Simulation summary

Q: What does DFT-HSE06 give for a neutral Sc-site vacancy (V_Sc) (site 2 of 2) in monoclinic scandium(III) sulfide (C2/c, monoclinic) (Sc-rich limit, 30-atom supercell) (remark: doubtful: it includes the strain energy of another functional's geometry)?
A: The ΔEf is 9.8 eV.

Q: What does optPBE-vdW give for the (110) surface of FePd2Cu (P4/mmm) (7.7 Å film)?
A: The net magnetization is 0.9 μ_B/atom.

Task: estimate the DFT-PBEsol result for Cu substituting for Zn (site 1 of 4) in Mg3HgZn4Te8 (P3m1) (1 in 12) (remark: doubtful).
Answer: total magnetic moment per cell 0.331 μ_B and maximum local spin moment 0.069 μ_B

Q: What does DFT-PBEsol give for Hg on the Zn site (Hg_Zn) in monoclinic Cu2ZnGeSTe3 (Cm, monoclinic) (sublattice concentration 1/4)?
A: The D(E) averaged from about 0.4 eV below to about 0.4 eV above EF is 0.151 states/eV per atom.